theta-Al2O3, aluminum-site vacancy, charge -1, spin 1, on the Al site with 4 O at a mean 1.77 Å, about C2h symmetry, nucleus: Al with 4 O at 1.75 to 1.80 Å, 3.12 Å from the atom with the most spin, mean of 4 alike
functional: HSE06
²⁷Al nuclear quadrupole coupling constant (NQCC): 5.85 MHz
asymmetry parameter of the electric-field-gradient (EFG) tensor: 0.44
atomic spin population (Voronoi partitioning): -0.001 electrons

AlN, substitutional carbon on the aluminum site, charge 0, spin 1/2, about Cs symmetry, nucleus: Al with 4 N at 1.87 to 2.03 Å, 3.15 Å from the atom with the most spin
functional: HSE06
²⁷Al nuclear quadrupole coupling constant (NQCC): -7.97 MHz
asymmetry parameter of the electric-field-gradient (EFG) tensor: 0.44
atomic spin population (Voronoi partitioning): 0.029 electrons
spin-up minus spin-down s occupation in the atom's PAW sphere: 0.009 electrons
p-projected spin magnetization within the atom's PAW sphere: 0.011 electrons
d-orbital spin population in the atom's PAW sphere: 0.001 electrons

monoclinic InGaZnO4 (P2/m), complex of substitutional aluminum on the gallium site and a gallium-site vacancy, Ga and Zn ordered in rows, charge -2, spin 1/2, about Cs symmetry, nucleus: Al with 5 O at 1.81 to 1.91 Å, part of the defect, 1.83 Å from the atom with the most spin
functional: HSE06
remark: the sign means little, as η is near 1
²⁷Al nuclear quadrupole coupling constant (NQCC): 6.48 MHz
asymmetry parameter of the electric-field-gradient (EFG) tensor: 0.94